crystal	space group	case	functional	remark	result
1T-TaS₂	P3̄m1	-	rev-vdW-DF2	-	density of states within about 0.2 eV of the Fermi energy 0.503 states/eV per atom; average Fermi velocity 5.234 10⁵ m/s; relative energy E_rel (reference: P6̄m2 structure) 17.55 meV/atom
MnZn₃Te₄	R3m	moments aligned ↑↑↓	PBEsol	-	average nearest-neighbour interatomic distance 2.639 Å
Mo2As3	C2/m	+2% uniaxial strain along [001]	r²SCAN	-	mean atomic volume 17.6 Å^3/atom
La₂Ir₃GaSi₄	P4̄m2	pressure: 1.5 GPa	PBEsol	-	mean atomic volume 17.5 Å^3/atom
perovskite KUO₃	-	-	LDA+U	-	calculated VBM–CBM gap 3.01 eV
Ti6VAl5	P2/m	-	MACE-MPA-0 (machine-learned potential)	without LO-TO splitting	maximum zone-center phonon frequency (no LO-TO splitting) 305 cm^-1
Cr₂OSeBr₂	Pmmn	pressure: 1 GPa	r²SCAN	-	net spin moment 1.00 Bohr magnetons per atom
HfTiTa₂Si₄	Pmmm	-	HSE06	-	mean atomic volume 15.8 Å^3/atom
Ta7Mo	I4/mmm	-	PET-OMat-S (machine-learned potential)	-	bulk modulus 191 GPa
La₃Ru₂NiSn₃	P6̄2m	-	PBEsol	doubtful: the cell is unstable against strain in DFT	bulk modulus 102 GPa
Cu₄Al₃	C2/m	-	optPBE-vdW	doubtful: it includes the strain energy of another functional's geometry	relative energy E_rel (reference: Immm structure) 14.89 meV/atom
Pb₂Cd₂S₃Se	Pmm2	-	CAM-B3LYP	-	photon energy at which the absorption coefficient reaches 10 μm⁻¹ 5.075 eV; spectral reflectance at 589 nm 14.14 %; optical constant n at 589 nm 2.205; optical constant k at λ = 589 nm 0.000; optical constant n at 193 nm 2.782; optical constant k at λ = 193 nm 0.656
YMnGe₂	Cmcm	-	r²SCAN	not the ground state; doubtful	lowest zone-center optical phonon frequency (negative if imaginary) -25.34 cm^-1
Ti₅W₄	I4/mmm	-	PBEsol	-	calculated VBM–CBM gap 0.00 eV
Sn₂PbCdTe₄	Cmmm	-	vdW-DF-cx	-	mean atomic volume 31.3 Å^3/atom
Zn₂SiO₄ phase II	-	-1% strain applied along the [001] axis	LDA	-	conduction-band effective mass 0.34 mₑ
C₂₂F₁₄	P2₁/c	(010) in-plane biaxial strain of -2%	HSE12	-	conduction-band effective mass 2.70 mₑ
La2GdAg	I4/mmm	-	PBEsol	-	calculated VBM–CBM gap 0.00 eV
Zr₂Pt₃Pd₃	Pmmm	-	r²SCAN	-	formation energy -1.00 eV atom⁻¹
FeIrPdGa	F4̄3m	-	PBEsol	-	formation energy -0.24 eV atom⁻¹
Nb₂ReSe₄Te₂	P3m1	-	MS2	-	density of states within about 0.2 eV of the Fermi energy 0.866 states/eV per atom
RuPt₆Ag₃	P3m1	with the lattice vectors of RuCo₆Ag₃	r²SCAN	-	density of states within about 0.2 eV of the Fermi energy 0.846 states/eV per atom
Ti₃Ru	Fm3̄m	pressure: 7.5 GPa	r²SCAN	-	net spin moment 0.69 Bohr magnetons per atom
Be₄ZnSe₅	I4̄m2	-	r²SCAN	-	reciprocal of the direction-averaged inverse hole effective mass 0.411 mₑ